Simulation summary

According to HISS, a missing O atom near the interface of noncrystalline SiO2 with the β-Ga2O3(-201) surface (site with 4 Ga nearest neighbours, 2.9 Å into β-Ga2O3 from interface 1) (remark: one site in one model; not converged with the cell's size; the same calculation in HSE06 missed its lab check) has a charge transition level (CTL) +2/0 with the β-Ga2O3 VBM set to zero of 3.67 eV and a charge transition level (CTL) 0/-2 with the β-Ga2O3 VBM set to zero of 4.47 eV.

According to DFT (r2SCAN), C on O's site near the interface of amorphous Al2O3 on β-Ga2O3(-201) (3.4 Å into the β-Ga2O3 from interface 1) (remark: one site in one model; the same calculation in HSE06 missed its lab check) has a charge transition level (CTL) +2/+1 with the β-Ga2O3 VBM set to zero of 1.95 eV and a charge transition level (CTL) +1/-1 with the β-Ga2O3 VBM set to zero of 2.07 eV.